Calculated properties

1. a-SiO2 (4.1 OH/nm²), band of the bend of OH bonded to Si (mixed with the motion of the slab's own bonds; Si-O stretch of OH bonded to Si; the 2nd highest in wavenumber of 3 such; one mode per cell) at the reacting site before the step O-H* + SiMe3(OEt) → O-SiMe2(OEt)* + CH4, 1.5 nm² cell: rev-vdW-DF2 (remark: such values missed their lab check in r2SCAN+rVV10; one small patch, and a learned potential made the glass; less sure, as it couples to atoms that were held) harmonic wavenumber 851 1/cm